DFT results

At the DFT-r2SCAN level, nitrogen atom occupying an interstitial hole at the Σ3 (111)[1-10] symmetric tilt CSL boundary in CsCl-structure RuAl (solute in its most stable interstitial site, area per solute 0.62 nm²) (remark: not checked against measurements) shows a solute segregation energy from a bulk interstitial position in RuAl (negative for binding) of 0.24 eV.